Task: estimate the RPBE//rev-vdW-DF2 result for scission of a ring bond in cyclo[C(CH<sub>2</sub>CH<sub>3</sub>)(O)CHCCHCH]*, yielding CH<sub>3</sub>CH<sub>2</sub>C(O)CHCCHCH*, on Ir(211) (remark: not checked against measurements).
Answer: reaction energy (each species adsorbed separately) -0.77 eV

Q: What does r2SCAN-D4//ωB97X-D3(BJ) give for the gas-phase ion-pair formation e⁻ + Fe(dmbd)(CO)2 → Fe(CO)2⁻ + dmbd⁺ + e⁻ (dmbd: 2,3-dimethylbutadiene) (remark: not checked against measurements; a ground state's spin is unsure)?
A: The thermochemical threshold energy at 0 K is 9.61 eV.

Q: What does r2SCAN+rVV10 give for a Si atom (bonded to 3 O and C, and to O of the surface) of intact adsorbed Si(nPr)(OMe)3 on hydroxylated m-HfO<sub>2</sub>(-111) slab with 2.3 singly coordinated and 2.3 bridge-bonded OH groups per nm² of surface (surface coverage 0.76 nm⁻²)?
A: The shortest bond length Si-O is 1.68 Å, the longest bond length Si-O is 1.85 Å, the bond length Si-C is 1.89 Å, the bond length Si-O (to the surface) is 1.73 Å and the height above the adsorbate-free surface's top heavy atom is 0.7 Å.

Task: estimate the r2SCAN+rVV10 result for a free-standing (11-20) film of 10 cation layers cut from wurtzite (P63mc) ZnO (with 3 H2O taken up on each face per 29 Å² cell) (remark: not checked against measurements).
Answer: energy relative to the bulk wurtzite (P63mc) phase and free H2O at 0 K -99.6 meV per cation

Task: estimate the PBEsol with a finer k-mesh on r2SCAN+rVV10 geometries result for a shorted capacitor of polar (Pca21) Hf0.5Zr0.5O2 (111) between Al(111) electrodes (6 cation planes thick, ordered alloy, fcc Al strained to fit the film, abrupt single-domain model, polarization counted from cubic fluorite) (remark: the same calculation in HSE06 missed its lab check).
Answer: electron barrier (interface that the polarization points away from) 0.79 eV, electron barrier (interface that the polarization points toward) 0.88 eV, hole barrier (interface that the polarization points away from) 3.23 eV and hole barrier (interface that the polarization points toward) 3.13 eV

Task: estimate the RPBE//PBE0-D3(BJ) result for the gas-phase reaction CH3N(CH3)CCH → CH3NCCH + CH3.
Answer: reaction enthalpy at 298 K 222.2 kJ/mol

Q: What does r2SCAN on HSE06 geometries give for a C interstitial in C [#227] (charge +1, spin 1/2, about D2 symmetry, nucleus: C with 4 C at 1.51 to 1.55 Å, 2.19 Å from the atom with the most spin, mean of 4 alike) (remark: in a test radical the isotropic part was over 25% off the all-electron value)?
A: The isotropic ¹³C hyperfine coupling a is 11.6 MHz and the axial ¹³C hyperfine coupling b (A∥ = a + 2b) is 0.75 MHz.

Task: estimate the HSE result for ZrAu<sub>3</sub> [#59] (with lattice parameters ordered a < b) (remark: not checked against measurements).
Answer: Fermi surface area summed over both spins 21.4 Å⁻², mean Fermi velocity 6.45 ×10⁵ m/s and density of states at the Fermi level 0.403 states/(eV atom)

Q: What does r2SCAN+rVV10 give for the reaction MoOCl4 → MoOCl3* + Cl* on amorphous Al2O3 with 7.2 F per nm² (1.11 nm² cell) (remark: one patch of a glass that a learned potential made; the slab has a lower form)?
A: The Mo-F distance at the transition state (a bond that the reaction forms) is 2.12 Å, the Cl-Al distance at the transition state (a bond that the reaction forms) is 2.30 Å, the Mo-Cl distance at the transition state (a bond that the reaction breaks) is 2.80 Å and the lower bound on the transition state's imaginary frequency is 42 cm-1.

Q: What does rev-vdW-DF2 give for COH* → CO* + H* on Rh(111) (remark: this method missed its lab check)?
A: The activation barrier from the adsorbed reactant is 0.99 eV.

Task: estimate the rev-vdW-DF2//r2SCAN+rVV10 result for the etch step *MoF2 + *F → MoF3(g) (the Mo is an adatom, and takes F from the terrace) on Mo(110) with 3.6 F per nm² on its terrace (1.12 nm² cell) (remark: not checked against measurements; a structure isn't fully relaxed; its electronic state is in doubt; the open-shell product is less sure).
Answer: desorption energy of the gaseous product 4.10 eV

Q: What does transition-state theory on optB88-vdW//r2SCAN+rVV10 give for the reaction Mo(MeCp)(CO)2(NO) → Mo(MeCp)(CO)(NO)* + CO (Mo(MeCp)(CO)2(NO) = dicarbonyl(methylcyclopentadienyl)(nitrosyl)molybdenum) on AlN(0001), with NH2 on three in four of the top Al atoms and NH3 on the rest (1.00 nm² cell, gas at 10 Pa) (remark: r2SCAN+rVV10 missed its lab check on sticking probabilities; the polar slab has an unscreened field)?
A: The Arrhenius activation energy of the reaction from the adsorbed state (250 °C) is 1.66 eV, the log10 of the rate constant of the reaction from the adsorbed state in s⁻¹ (250 °C) is -3.2, the log10 of the reverse rate constant in s⁻¹ (250 °C) is 6.3 and the log10 of the reaction probability per collision (250 °C) is -14.0.